1. first transition state in the aqueous oxidation of the Si-As bond of SiH2(OH)-AsH2 (a cluster model of arsenic-doped silicon) by H2O2 with F⁻, 3 further explicit waters, etchant at 1 mol/L, its parts already together, multistep oxidation; at this point: Si-F forms: ωB97M-V/SMD//B3LYP-D4 Si-As Wiberg bond order (bond to the leaving group) 0.95, intrinsic atomic orbital (IAO) charge on the Si center 0.98 e, leaving As atom charge (IAO) -0.11 e, WBI of the forming Si–F bond 0.15